Simulation summary

Task: estimate the LAK on r2SCAN geometries result for an H atom (neighbours In at 1.75 Å (which has 4 O), In at 2.19 Å (3 O); nearest O at 2.45 and 2.54 Å) at an O vacancy holding one H (charge -1; as H on metal; the missing O was bonded to 4 In; nearest metals In at 1.6 Å, In at 2.0 Å, In at 2.3 Å, In at 2.7 Å and In at 3.8 Å) in amorphous In-Ga-Zn oxide (In:Ga:Zn = 4:1:1) (remark: such values missed their lab check, which had only other elements; a learned potential made the glass; it may ionize in a larger cell; metals trap two of the electrons, and in HSE06 such forms are almost never as stable as charge +1).
Answer: NQCC C_Q for ²H 0.065 MHz and asymmetry ηQ of the quadrupole coupling tensor 0.17

Task: estimate the HSE06 on r2SCAN geometries result for an H atom (neighbours Ga at 1.63 Å (which has 4 O), Ga at 1.95 Å (5 O); nearest O at 2.44 and 2.44 Å) at interstitial H (charge -1; as H on metal; nearest metals Ga at 1.6 Å, Ga at 2.0 Å, Ga at 2.9 Å, Ga at 3.0 Å and In at 3.1 Å) in amorphous oxide of In and Ga in the atomic ratio 1:2 (remark: such values missed their lab check, which had only other elements; a learned potential made the glass; usually not the lowest form at this charge).
Answer: NQCC C_Q for ²H 0.070 MHz and asymmetry ηQ of the quadrupole coupling tensor 0.18

Task: estimate the HSE06 on r2SCAN geometries result for an H atom (neighbours In at 2.05 Å (which has 4 O), In at 2.08 Å (5 O), In at 2.44 Å (5 O); nearest O at 2.56 and 2.65 Å) at interstitial H (charge -1; as H on metal; nearest metals In at 2.0 Å, In at 2.1 Å, In at 2.4 Å, In at 2.8 Å and In at 3.3 Å) in amorphous In2O3 (a-In2O3) (remark: such values missed their lab check, which had only other elements; a learned potential made the glass; usually not the lowest form at this charge).
Answer: NQCC C_Q for ²H -0.024 MHz and asymmetry ηQ of the quadrupole coupling tensor 0.57

Task: estimate the HSE06 on r2SCAN geometries result for an H atom (neighbours Ga at 1.89 Å (which has 5 O), In at 1.94 Å (6 O); nearest O at 2.46 and 2.59 Å) at interstitial H (charge -1; as H on metal; nearest metals Ga at 1.9 Å, In at 1.9 Å, Ga at 3.0 Å, Ga at 3.2 Å and Ga at 3.5 Å) in amorphous oxide of In and Ga in the atomic ratio 1:5 (remark: such values missed their lab check, which had only other elements; a learned potential made the glass; usually not the lowest form at this charge).
Answer: NQCC C_Q for ²H 0.040 MHz and asymmetry ηQ of the quadrupole coupling tensor 0.41